Calculated properties

Calculations on a gallium dopant on a carbon site in triclinic C3H3O3N7 in P-1 with the study of a defect (r²SCAN+rVV10, against HSE06's band edges) yield a defect formation energy at mid-gap under the most favorable growth conditions of 2.92 eV.

With r²SCAN+rVV10, we obtain for tetragonal Sr2Eu2In2N in I4_1/amd an elongation ratio of the Wulff shape of 1.11, a flatness of the Wulff construction of 1, a fraction of the Wulff shape covered by the predominant {hkl} family of 29 %, a mean surface energy of the equilibrium morphology of 0.822 J/m^2, an E_f of a 5 nm nanoparticle of -0.552 eV atom⁻¹ and a sphericity (Wulff construction) of 0.96.

Calculations on the (0 0 1) surface of orthorhombic ZrTa3B4 in Pmm2 with DFT-r2SCAN (remark: on the Ta side of (001), with the saddle 0.65 eV below the gas) yield a r2SCAN H2(g) dissociative chemisorption barrier of 0 eV.

With r²SCAN+D4, we obtain for orthorhombic Tm2Te5 in Cmcm a modulus of elasticity in shear of 25 GPa and a tensile modulus of 63 GPa.

Calculations on the (10-12) surface of hexagonal Zr5Sb3S in P6_3/mcm with DFT-r2SCAN yield a surface energy γ of 1.13 J/m^2.

With r²SCAN+rVV10, we obtain for the (1 0 0) surface of defect chalcopyrite zinc aluminum telluride (atoms: as cut) a semi-local DFT ionization potential (IP) of 6.13 eV and an electron affinity at the semilocal level of 4.23 eV.

Calculations on cubic Fe2TiGa in Fm-3m with DFT-r2SCAN yield an E_form of -0.19 eV atom⁻¹.

With DD-r²SCANH with spin-orbit coupling, we obtain for tetragonal HgP2 in P4_32_12 a minimum direct energy gap less the fundamental gap with the dielectric-dependent hybrid DD-r²SCANH of 0.11 eV.

With DFT-r2SCAN, we obtain for tetragonal WRh2Zn in I4/mmm a density of 13.46 g/cm^3, a signed distance to the hull of all other phases (positive above) of 104 meV per atom, a cohesive energy per atom of 5.33 eV atom⁻¹ and a D(EF) of 0.44 per eV per atom.

Calculations on Pd3Pb2P in Cmc21 with DFT-r2SCAN yield a cell volume per atom of 19.4 Å^3/atom.

Calculations on the (0 0 1) surface of orthorhombic MoNiB2 in Pnma (non-spin-polarized) with DFT-r2SCAN yield a surface energy γ of 2.53 J/m^2.

With DFT-HSE06, we obtain for cubic pyrochlore bismuth pyrotitanate a calculated bandgap energy of 3.92 eV. Measurements on Bi2Ti2O7 (Fd-3m) find a band gap of 2.8 eV (pyrochlore, approximate).

Calculations on monoclinic CdBi in C2/m with r²SCAN+D4 yield a cell volume per atom of 28.8 Å^3/atom.

With DFT-r2SCAN, we obtain for the (3 1 -1) surface of monoclinic Sc2Hf2N3 in C2/m a surface energy γ of 1.58 J/m^2.

Calculations on orthorhombic KPd3Te4 in Fmm2 with r²SCAN+rVV10 yield a cell volume per atom of 29.3 Å^3/atom.

With DFT-r2SCAN, we obtain for the (1 1 0) surface of orthorhombic Fe14AlGe in Cmmm a surface energy γ of 2.32 J/m^2.

Calculations on monoclinic Zn2SnSiN4 in Pc with DFT-r2SCAN yield a calculated bandgap energy of 1.97 eV.

With DFT-r2SCAN, we obtain for tetragonal Sc8ZnIn23 in P4/mmm a bulk modulus B0 of 66 GPa.

Calculations on triclinic BaSrCeBiO6 in P-1 with DFT-r2SCAN yield a calculated minimum direct band gap of 0.84 eV.

With r²SCAN+rVV10, we obtain for the (102) surface of defect chalcopyrite HgGa2Te4 in I-4 a surface energy γ of 0.47 J/m^2.

Calculations on cubic LaCu7O12 in Im-3 with r²SCAN+U yield a density of 6.62 g/cm^3 and a signed distance to the hull of all other phases (positive above) of 83 meV per atom.

With optB86b-vdW, we obtain for rhombohedral Bi2TeSe2 in R3m an interlayer sliding barrier of 3.70 meV/Å² and an interlayer sliding barrier (at the harder gap if there are two) of 3.70 meV/Å².

Calculations on monoclinic Ti15MnSi16 in Cm with DFT (LDA) yield a cell volume per atom of 14.0 Å^3/atom.

With DFT-r2SCAN, we obtain for the nickel interstitial in tetragonal Cu4Ge in I4/m (remark: with the framework broken) an E_bind (single Ni interstitial) of -1.83 eV.

Calculations on the (0 1 0) surface of orthorhombic Eu3Pb7 in Cmmm with RPBE yield an adsorption energy of atomic nitrogen at the GGA-RPBE level of 0.93 eV.

Calculations on the (0 0 1) surface of tetragonal LaY7V8O32 in I-4 with DFT-r2SCAN yield a surface energy γ of 0.79 J/m^2.

Calculations on the (1 1 0) surface of monoclinic TiSi2O6 in C2/c with r²SCAN+rVV10 yield an ionization potential (IP) of 7.78 eV.

With r²SCAN+rVV10, we obtain for the (3 1 -1) surface of monoclinic AlSb15Br48 in Cm a surface energy γ of 0.16 J/m^2.

With DFT-r2SCAN, we obtain for the (0 1 0) surface of orthorhombic Sc3GeSe2 in Immm (remark: on (010), next to Ge and Sc) a r2SCAN activation energy for dissociation of adsorbed H2 of 0.89 eV, a r2SCAN H2(g) dissociative chemisorption barrier of 0.705 eV, a r2SCAN dissociative adsorption energy of H2 (adjacent fragments) of 0.66 eV and an ETS for H2 dissociation in r2SCAN of 0.70 eV.

With r²SCAN+U+rVV10, we obtain for K3Na8Fe(NO3)2(SO4)6·6H2O in R-3 an interlayer sliding barrier of 68.13 meV/Å² and an interlayer sliding barrier (at the harder gap if there are two) of 68.13 meV/Å².

Calculations on the (1 1 3) surface of tetragonal Y3HfGa12 in P4/mmm with DFT-r2SCAN yield a surface energy γ of 0.98 J/m^2.

Calculations on a neutral vacant cobalt site in rhombohedral Fe3Co3Si2 in R3m (in the cobalt-rich limit) with DFT-r2SCAN yield an E_f of 1.39 eV.